Computed values

K<sub>2</sub>AuSb (Cmcm, #63) by r2SCAN => high-frequency dielectric constant 6.99
sulvanite-type Cu<sub>3</sub>TaTe<sub>4</sub> by r2SCAN => high-frequency dielectric constant 8.86
Li2MgF4 (C2/m) by r2SCAN => high-frequency dielectric constant 1.82, lowest optical phonon frequency 53 1/cm, highest Γ-point phonon frequency including LO–TO splitting 699 1/cm, total bandwidth of hyperbolic dispersion 295 1/cm, lowest polar phonon frequency 199 1/cm
Li<sub>6</sub>MgBr<sub>6</sub>Cl<sub>2</sub> (Imm2, #44) by r2SCAN => high-frequency dielectric constant 3.07, wavenumber of the lowest optical phonon at the Γ point 63 1/cm, highest Γ-point phonon frequency including LO–TO splitting 380 1/cm
CsLi<sub>2</sub>BaCl<sub>5</sub> (P4/mmm, #123) by r2SCAN => high-frequency dielectric constant 2.75
Al(N3)Cl2 (C2/m) by r2SCAN => high-frequency dielectric constant 3.08
SmTiTaO<sub>6</sub> (Pna2<sub>1</sub>, #33) by r2SCAN => high-frequency dielectric constant 5.17, lowest optical phonon frequency 60 1/cm, highest Γ-point phonon frequency including LO–TO splitting 857 1/cm, negative-permittivity bandwidth in the 770–1250 cm⁻¹ range 0 1/cm
SiIBr (Pnma) by r2SCAN => high-frequency dielectric constant 4.08